First-principles data

formula; functional; remark; ΔE_rxn (species adsorbed separately) [eV]
the reaction Al(N(CH3)2)2(Cp)* → Al(N(CH3)2)(Cp)* + N(CH3)2* on Al-terminated Al3Ta(110); optB88-vdW//rev-vdW-DF2; this method puts whole depositions too far uphill; -0.01